Compound	System	Functional	Remark	Desorption energy of the gaseous product [eV]
amorphous SiO₂ bearing 2.1 trimethylsiloxy groups and 2.1 OH groups per nm²	etch step (*O)3Si(OSi(CH3)3) + HF(g) + HF(g) → (*O)2SiF(OSi(CH3)3) + *OH + HF(g) (HF breaking the Si-O back bond, with a second HF as the proton's relay), at the Si atom initially coordinated to four O atoms at 1.60, 1.60, 1.66 and 1.66 Å, breaking the 1.66 Å bond, 1.45 nm² supercell	HSE06-D3(BJ)//r2SCAN+rVV10 with a ωB97M-V cluster correction	not checked against measurements; a better way to the gas may need less; one patch of a glass that a learned potential made; one site of one small amorphous model; the reference surface relaxed to a lower form	0.51
amorphous Si₃N₄ slab bearing 4.3 NH₂ and 4.3 NH per square nanometer of surface	etch step (*N)2Si(OH)2 + H2O(g) + H2O(g) → (*N)Si(OH)3 + *NH + H2O(g) (H2O breaking the Si-N back bond, with a second H2O as the proton's relay; once the site has reacted with 1 H2O), Si center, neighbors before reaction O (1.63 Å), O (1.66 Å), N (1.75 Å) and N (1.79 Å), scission of the 1.75 Å bond, 1.16 nm² cell	rev-vdW-DF2//r2SCAN+rVV10	not checked against measurements; a better way to the gas may need less; its edge-sharing tetrahedra may be unusually reactive; one patch of a glass that a learned potential made; one site of one small amorphous model; the surface is metastable, as it has a lower form	0.33